DFT results

Formula, Symmetry, Case, Functional, V/N [Å³/atom]
GeTa, "Immm, no. 71", -, GGA-PBEsol, 17.1
L12 TiAl3, Pm-3m, -1.5% biaxial strain in the (001) plane, EAM (force field), 16.4
elemental nitrogen, "P21, no. 4", -, HSE06+D3, 21.1
BiCuRb5Sb, "R3m, no. 160", -, HSE, 41.7